First-principles data

[SevenNet-l3i5+D3(BJ) (machine-learned potential)] antiferrodistortive SrTiO3, (110)-plane biaxial strain: +0.75%: strain-induced change in total energy = 1.469 meV atom⁻¹, avg. in-plane stress (+ = tension) = 2.580 GPa
[SevenNet-0 (machine-learned potential)] MnFe5CoGe (space group P2/m, monoclinic), (100)-plane biaxial strain: +2%: strain-induced change in total energy = 9.130 meV atom⁻¹, avg. in-plane stress (+ = tension) = 6.077 GPa
[SevenNet-0 (machine-learned potential)] CuMnO2 (space group P-1, triclinic), uniaxial strain ε = -2% along [100]: strain-induced change in total energy = 2.094 meV atom⁻¹, axial stress under uniaxial loading (tensile positive) = -2.884 GPa
[HSE06] Mg2SnSe4 (space group Fd-3m, cubic), +1.6% equibiaxial strain in (001), other strain components zero: strain-induced change in total energy = 4.979 meV atom⁻¹, avg. in-plane stress (+ = tension) = 2.030 GPa
[PBEsol] O3-NaCoO2 (space group R-3m, rhombohedral), uniaxial strain ε = -0.5% along [1-100]: strain-induced change in total energy = 0.225 meV atom⁻¹, axial stress under uniaxial loading (tensile positive) = -1.401 GPa
[PET-OMat-S (machine-learned potential)] TiTaIrNi5 (space group Pmm2, orthorhombic), (010)-plane biaxial strain: -1%: strain-induced change in total energy = 2.778 meV atom⁻¹, avg. in-plane stress (+ = tension) = -3.602 GPa
[SevenNet-l3i5 (machine-learned potential)] KAgHgS2 (space group C2/m), +1.5% biaxial strain in the (010) plane: strain-induced change in total energy = 1.315 meV atom⁻¹, avg. in-plane stress (+ = tension) = 0.479 GPa
[r²SCAN+D3(BJ)] TiSn3S8 (space group P3m1, trigonal), uniaxial strain ε = +1% along [1-100]: strain-induced change in total energy = 0.844 meV atom⁻¹, axial stress under uniaxial loading (tensile positive) = 1.279 GPa
[PBEsol] Cs3Na6SbAs2O12 (space group I222, orthorhombic), applied [010]–[001] shear of +1.5%: strain-induced change in total energy = 0.212 meV atom⁻¹, τ_shear = 0.261 GPa
[r²SCAN+D3(BJ)] HgGaCl4 (space group P-1, triclinic), uniaxial [100] strain of +2.4%, laterally clamped: strain-induced change in total energy = 0.561 meV atom⁻¹, axial stress under uniaxial loading (tensile positive) = 0.475 GPa
[PET-OMat-S (machine-learned potential)] PbCdSnTe3 (space group P3m1, trigonal), (0001)-plane biaxial strain: +1.2%: strain-induced change in total energy = 1.401 meV atom⁻¹, avg. in-plane stress (+ = tension) = 0.596 GPa
[MACE-MPA-0 (machine-learned potential)] Ba3Ga2Ge2 (space group Immm, orthorhombic), (001)-plane biaxial strain: -1.2%: strain-induced change in total energy = 1.906 meV atom⁻¹, avg. in-plane stress (+ = tension) = -0.823 GPa
[SevenNet-l3i5 (machine-learned potential)] MnMo7 (space group P4/mmm), +1.6% biaxial strain in the (100) plane, other dimensions held: strain-induced change in total energy = 11.49 meV atom⁻¹, avg. in-plane stress (+ = tension) = 7.125 GPa
[r²SCAN+D3(BJ)] CCl3F3Ge (space group C2/m, monoclinic), uniaxial strain ε = +2% along [100]: strain-induced change in total energy = 0.326 meV atom⁻¹, axial stress under uniaxial loading (tensile positive) = 0.221 GPa
[r2SCAN] TiS2, 2D sheet, biaxially strained in plane by +2%: strain-induced change in total energy = 7.653 meV atom⁻¹, average in-plane stress (tensile positive) = 1.929 N/m
[PBEsol] Co10NiPtAl4 (space group Imm2), -4.5% uniaxial strain along [100], other dimensions held (remark: doubtful): strain-induced change in total energy = 26.80 meV atom⁻¹
[rSCAN] elpasolite Cs2NaYBr6 (space group Fm-3m, cubic), (001)-plane biaxial strain: -0.8%: strain-induced change in total energy = 0.669 meV atom⁻¹, avg. in-plane stress (+ = tension) = -0.345 GPa
[N12] Sr2TaNO3 (space group Immm, orthorhombic), +3% equibiaxial strain in (001), other strain components zero: strain-induced change in total energy = 25.91 meV atom⁻¹, avg. in-plane stress (+ = tension) = 9.263 GPa
[r²SCAN+D3(BJ)] Hf4SnS7Se3 (space group P3m1, trigonal), uniaxial strain ε = +1.6% along [11-20]: strain-induced change in total energy = 2.344 meV atom⁻¹, axial stress under uniaxial loading (tensile positive) = 2.066 GPa
[PET-OMat-S (machine-learned potential)] Na2CrO4 (space group R-3, rhombohedral), (0001)-plane biaxial strain: -0.5%: strain-induced change in total energy = 0.086 meV atom⁻¹, avg. in-plane stress (+ = tension) = -0.177 GPa
[PBEsol] Ba2PrRuO6 (space group P4/mmm), +3% uniaxial strain along [100] (remark: doubtful: the run may have ended in a false, metastable or unconverged electronic or spin state): strain-induced change in total energy = 7.845 meV atom⁻¹, axial stress under uniaxial loading (tensile positive) = 4.866 GPa
[rVV10] SiS (space group Cmc21, orthorhombic), uniaxial strain ε = +0.75% along [100]: strain-induced change in total energy = 0.576 meV atom⁻¹, axial stress under uniaxial loading (tensile positive) = 1.139 GPa
[MACE-MPA-0 (machine-learned potential)] Pd5AuIn4 (space group P4/mmm, tetragonal), (100)-plane biaxial strain: +2%: strain-induced change in total energy = 1.116 meV atom⁻¹, avg. in-plane stress (+ = tension) = 0.554 GPa
[SevenNet-0 (machine-learned potential)] Pb7S3Se3Te (space group R3m, rhombohedral), (0001)-plane biaxial strain: -1%: strain-induced change in total energy = 0.975 meV atom⁻¹, avg. in-plane stress (+ = tension) = -0.533 GPa